First-principles data

We ran hybrid DFT (HSE06) on a vacancy of Zn next to interstitial H in wurtzite ZnO (space group P63mc) (charge +1, spin 1, about Cs symmetry, nucleus: O with 4 Zn at 1.95 to 1.99 Å, 3.04 Å from the atom with the most spin, mean of 2 alike) and found that its net p-electron spin within the atom's projector augmented-wave sphere is 0.030 electrons.

When a substitutional Fe impurity at the Hf site in HfZrO₄ (space group Pc) (polar orthorhombic phase, Hf and Zr in alternate (001) planes, charge -1, spin 5/2, about C1 symmetry, nucleus: O with 1 Fe at 2.01 Å and 2 Zr at 2.02 to 2.15 Å, 2.01 Å from the atom with the most spin) is calculated with hybrid DFT (HSE06), the net p-electron spin within the atom's projector augmented-wave sphere is 0.101 electrons.

We ran hybrid DFT (HSE06) on a complex of a substitutional Mg impurity at the Zn site and a vacancy on the Zn sublattice in InGaZnO₄ (space group P2/m) (Ga and Zn ordered in rows, charge -1, spin 1/2, about C1 symmetry, nucleus: O with 1 Ga at 1.89 Å and 1 Zn at 1.99 Å, with the most spin) (remark: this charge is never the stable one) and found that its net p-electron spin within the atom's projector augmented-wave sphere is 0.685 electrons.

We ran hybrid DFT (HSE06) on a substitutional Zn impurity at the Al site in alpha-Al₂O₃ (charge 0, spin 1/2, about C1 symmetry, nucleus: O with 3 Al at 1.85 to 1.94 Å and 1 Zn at 2.11 Å, 2.6 Å from the atom with the most spin) and found that its net p-electron spin within the atom's projector augmented-wave sphere is 0.081 electrons.

When a substitutional Si impurity at the Hf site in monoclinic HfO₂ (space group P2₁/c) (charge -1, spin 1/2, about C1 symmetry, nucleus: O with 3 Hf at 2.07 to 2.13 Å, 2.76 Å from the atom with the most spin) is calculated with hybrid DFT (HSE06), the net p-electron spin within the atom's projector augmented-wave sphere is 0.021 electrons.

We ran hybrid DFT (HSE06) on a complex of a substitutional O impurity at the C site and an O interstitial in 4H-SiC (space group P6₃mc) (4H polytype, charge +1, spin 1/2, on the hexagonal site of C, about Cs symmetry, nucleus: O with 1 C at 1.43 Å and 1 Si at 1.59 Å, part of the defect, 2.39 Å from the atom with the most spin) (remark: this charge is never the stable one) and found that its net p-electron spin within the atom's projector augmented-wave sphere is 0.014 electrons.

We ran hybrid DFT (HSE06) on a complex of a substitutional F impurity at the N site and a vacancy on the Ga sublattice in wurtzite GaN (space group P6₃mc) (charge +2, spin 3/2, about Cs symmetry, nucleus: N with 4 Ga at 1.94 to 1.96 Å, 2.98 Å from the atom with the most spin, mean of 2 alike) (remark: a state with opposed spins is lower; the ground state is unsure) and found that its net p-electron spin within the atom's projector augmented-wave sphere is 0.032 electrons.

When a substitutional Zn impurity at the Si site in beta-Si₃N₄ (charge 0, spin 1, about Cs symmetry, nucleus: N with 2 Si at 1.74 to 1.75 Å and 1 Zn at 1.95 Å, with the most spin) is calculated with hybrid DFT (HSE06), the net p-electron spin within the atom's projector augmented-wave sphere is 0.492 electrons.

We ran hybrid DFT (HSE06) on a complex of a substitutional C impurity at the O site and a substitutional Ga impurity at the Si site in alpha-quartz SiO₂ (charge -1, spin 1, about C1 symmetry, nucleus: O with 2 Si at 1.61 to 1.62 Å, 2.81 Å from the atom with the most spin) and found that its net p-electron spin within the atom's projector augmented-wave sphere is 0.024 electrons.

When a substitutional N impurity at the O site in bixbyite In₂O₃ (space group Ia-3) (charge 0, spin 1/2, about C1 symmetry, nucleus: N with 4 In at 2.13 to 2.48 Å, part of the defect and with the most spin) is calculated with hybrid DFT (HSE06), the net p-electron spin within the atom's projector augmented-wave sphere is 0.524 electrons.

We ran hybrid DFT (HSE06) on a complex of a H interstitial and a native O interstitial in A-type La₂O₃ (charge 0, spin 1/2, about Cs symmetry, nucleus: O with 1 O at 2.02 Å and 4 La at 2.32 to 2.54 Å, with the most spin) (remark: this charge is never the stable one) and found that its net p-electron spin within the atom's projector augmented-wave sphere is 0.434 electrons.

When F on O's site next to a vacancy of Ge in rutile GeO2 (space group P42/mnm) (charge -2, spin 1/2, about Cs symmetry, nucleus: O with 2 Ge at 1.91 Å, with the most spin) is calculated with hybrid DFT (HSE06), the net p-electron spin within the atom's projector augmented-wave sphere is 0.715 electrons.

We ran hybrid DFT (HSE06) on a substitutional As impurity at the N site in wurtzite AlN (charge +1, spin 1/2, about C3v symmetry, nucleus: N with 4 Al at 1.88 to 1.91 Å, 3.19 Å from the atom with the most spin, mean of 3 alike) and found that its net p-electron spin within the atom's projector augmented-wave sphere is 0.030 electrons.

When a substitutional Al impurity at the Zr site in monoclinic ZrO₂ (charge +1, spin 1, about C1 symmetry, nucleus: O with 1 Al at 1.98 Å and 3 Zr at 2.20 to 2.64 Å, 3.05 Å from the atom with the most spin) is calculated with hybrid DFT (HSE06) (remark: a lower, rearranged state exists), the net p-electron spin within the atom's projector augmented-wave sphere is 0.074 electrons.

When a vacancy on the Y sublattice in cubic Y₂O₃ (space group Ia-3) (charge -2, spin 1/2, on the Y site with 6 O at a mean 2.28 Å, about C1 symmetry, nucleus: O with 4 Y at 2.26 to 2.33 Å, 2.79 Å from the atom with the most spin) is calculated with hybrid DFT (HSE06) (remark: this charge is never the stable one), the net p-electron spin within the atom's projector augmented-wave sphere is 0.037 electrons.

We ran hybrid DFT (HSE06) on an oxygen–silicon divacancy in sinoite (Si₂N₂O) (charge -1, spin 1/2, about C1 symmetry, nucleus: N with 2 Si at 1.69 Å, with the most spin) and found that its net p-electron spin within the atom's projector augmented-wave sphere is 0.504 electrons.